crystal	case	theory	shortest bond from adsorbate C to surface Ir [Å]	longest C-C bond length within the adsorbate [Å]
Cp adsorbed on Ir(111) precovered with 3.9 N per nm²	1.03 nm² cell	rev-vdW-DF2	2.14	1.49